Computed values

## Si0.75Ge0.25(001) 2×1 surface with spectator H adatoms away from the reaction site, its in-plane lattice fixed to that of Si (−1.0% strain), reaction Cl* + H* → HCl(g) (recombinative desorption) at the two atoms of one dimer (Si-Cl and Si-H), 2.36 nm² supercell
r2SCAN+rVV10 results
remark: one random arrangement of the alloy; the saddle may be that of another motion
d(Cl–H) at the TS (bond formed): 1.28 Å
TS bond length of the Si–H bond that is cleaved: 3.96 Å
TS bond length of the Si–Cl bond that is cleaved: 3.00 Å
lower bound on the imaginary frequency of the transition state: 110 cm-1

## e + Sn(NCO)4 → NCO + Sn(NCO)3+ + 2e (dissociative ionization, gas phase)
PBE0-D3(BJ)//ωB97X-D3(BJ) results
remark: not checked against measurements
0 K thermochemical threshold energy: 12.06 eV

## gaseous SiH3(SMe)⁻, doublet, in loosely held pieces, anion of: (methanethiolato)silane
ωB97X-D3(BJ) results
remark: the ion is at best metastable
ZPE: 1.538 eV

## slab model of the tetragonal HfO2 (112) surface (P42/nmc, free-standing, 10 cation layers), indexed with a = 3.6 Å, b = 3.6 Å, c = 5.2 Å, no adsorbates
r2SCAN+rVV10 results
remark: this method missed its lab check; the film left that phase as it relaxed, and what it became depends on the search
relative change in interlayer spacing from the bulk value for cation layers 1 and 2 (layer 1 at the surface, mean of the two faces): -27.7 %
relative change in interlayer spacing from the bulk value for cation layers 2 and 3 (layer 1 at the surface, mean of the two faces): 22.1 %
relative change in interlayer spacing from the bulk value for cation layers 3 and 4 (layer 1 at the surface, mean of the two faces): -16.8 %
relative change in interlayer spacing from the bulk value for cation layers 4 and 5 (layer 1 at the surface, mean of the two faces): 15.7 %
relative change in interlayer spacing from the bulk value for cation layers 5 and 6 (layer 1 at the surface, mean of the two faces): -14.3 %

## product complex of the gas-phase protolysis Ir(Me-amd)(CO)2 + N2H4 → Ir(NH2NH)(CO)2 + HMe-amd, singlet; HMe-amd: N,N'-dimethylacetamidine, Me-amd: N,N'-dimethylacetamidinate
ωB97M-V//ωB97X-D3(BJ) results
remark: not checked against measurements
H_rel (298 K, separated reactants as zero): -26.0 kJ mol⁻¹

## slab model of the tetragonal ZrO2 (100) surface (P42/nmc, free-standing, 5 cation layers), indexed with a = 3.6 Å, b = 3.6 Å, c = 5.2 Å, no adsorbates
one-shot HSE06 on r2SCAN+rVV10 orbitals and geometries results
remark: not checked against measurements; the k-mesh can miss a band edge
ionization energy averaged over both surfaces: 6.19 eV
depth of the conduction band minimum below the vacuum level, averaged over both faces: 1.46 eV
calculated E_gap (counting any surface states): 4.74 eV

## asymmetric 35° grain boundary (4 -7 7)/(-8 -3 3) in D022 Al3Ti
r²SCAN results
remark: without spin, though a magnetic state lies lower
excess volume per unit area: 0.37 Å
minimum Al-Al distance: 2.47 Å
closest Al-Ti approach: 2.56 Å
minimum Ti-Ti distance: 2.70 Å

## substitutional Cl on the Al site at the Σ3 (111)[1-10] symmetric tilt grain boundary of CsCl-type IrAl, solute concentration at the boundary of 1 atom/0.62 nm²
r²SCAN results
remark: not checked against measurements
energy of the solute at its most stable segregation site minus that on a substitutional site in bulk IrAl: -2.12 eV

## amorphous Ga-Zn oxide (Ga:Zn = 1:1), Zn atom (bonded to 4 O; 3.94 Å from the defect) at interstitial H (charge +1; as a hydroxyl; nearest metals Ga at 2.4 Å, Ga at 2.4 Å, Ga at 2.9 Å, Ga at 3.1 Å and Ga at 3.7 Å)
r²SCAN results
remark: such values missed their lab check; a learned potential made the glass
⁶⁷Zn NMR quadrupolar coupling parameter C_Q: 27.3 MHz
quadrupolar asymmetry parameter ηQ: 0.89

## sp²-bonded amorphous phase of BN, one Ne atom, lowest-energy site in one cell, centered 2.9 Å from the nearest atom of the pristine glass, shortest contact Ne–B 2.93 Å
rev-vdW-DF2 on r2SCAN+rVV10 geometries results
remark: not checked against measurements; the glass is a bond-switching model; bonds of the glass change; counted from a lower form of the glass
dissolution energy (referenced to the free gas, negative if favorable): -0.09 eV

## beta-gallium sesquioxide, (Si_Ga–H_i) defect complex, charge 0, at a 4-fold site of Ga, C1 symmetry, local vibrational mode: the 3rd highest of 5, a bend or wag of H across its bonds to Si and Ga
r²SCAN results
Δω_harm (H→D at the defect): -306.8 cm-1
harmonic H/D frequency ratio with the defect's H replaced by D: 1.342

## Si(100)-(2×1):H with one H bonded to each Si of every dimer, band of the Si-N stretch of N bonded to two C and Si (mixed with the motion of the slab's own bonds; one mode per cell) at the reacting site after the step Si-H* + Hf(NEtMe)4 → Si-NEtMe* + HfH(NEtMe)3, 1.2 nm² surface cell
PBEsol results
remark: the product may have lower forms
average bond length for the stretching mode: 1.737 Å

## hydrogenated amorphous carbon (a-C:H) with 36% H (modelled as C96H54), one CO molecule, at one cell's lowest site, centred 2.3 Å from the nearest atom of the undisturbed glass, closest contact O to H 2.38 Å
r2SCAN on r2SCAN+rVV10 geometries results
remark: not checked against measurements; the glass is a bond-switching model; for the intact gas, which may also react with the glass
dissolution energy (referenced to the free gas, negative if favorable): 0.08 eV

## Al3Sc (scandium trialuminide) [Pm-3m], chlorine trapped by the scandium vacancy, Sc vacancy creation plus Cl insertion beside 12 Al, chemical potentials set by Cl2 gas and pure scandium
r²SCAN results
remark: not checked against measurements
dissolution energy neglecting zero-point vibrations: 3.29 eV
E_sol (with ZPE): 3.30 eV

## amorphous Al2O3 with 7.2 OH per nm², reaction [C6H6N]* + WCl5 → Cl* + [C6H6N]WCl4 at a full inhibitor layer of aniline (bound by aniline + OH* → C6H6N* + H2O; 4.5 per nm²), 1.11 nm² cell
r2SCAN+rVV10 results
remark: not checked against measurements; one patch of a glass that a learned potential made; the slab has a lower form
E(adsorbed products) − E(separated reactants): -0.84 eV
reaction energy to the fully separated products, referenced to the separated reactants: -0.76 eV

## diamond-cubic germanium [Fd-3m], point defect O_Ge, charge state -2, off-site O (interstitial–vacancy-like), free-carrier scattering neglected, defect concentration 1×10²⁰ cm⁻³
PBEsol (partly with r2SCAN force constants) + T-matrix and Boltzmann transport results
remark: the same calculation in r2SCAN missed its lab check on dopants that give free carriers; rough, as its electronic state depends on the k-points; the host's gap nearly or wholly closes in this functional; rough, as it relaxed to another structure than r2SCAN's; that move may be an artifact of one k-point; rough, as its distortion may be an artifact of one k-point
lattice thermal conductivity κL at 300 K for a boundary mean free path of 20 nm: 4.74 W m-1 K-1
lattice thermal conductivity κL at 300 K for a boundary mean free path of 100 nm: 7.37 W m-1 K-1
lattice thermal conductivity κL at 300 K for a boundary mean free path of 1000 nm: 9.94 W m-1 K-1